Ti2N2O (Cmc21), (110) surface, 5.1 Å film
functional: DFT (PBEsol)
E_vac − E_CBM: 2.58 eV

(11-20)-oriented rhombohedral LN surface (#161), thickness t = 5.1 Å
functional: DFT (PBE)
E_vac − E_CBM: 2.81 eV
observed: LiNbO3 (R3c): electron affinity 1.5 eV

Mg2ZnO3 (Immm), (001) surface, 4.5 Å film
functional: DFT (PBEsol)
E_vac − E_CBM: 3.58 eV

(11-20)-oriented WSiC2 surface (#160), thickness t = 6.2 Å
functional: r2SCAN meta-GGA
E_vac − E_CBM: 4.61 eV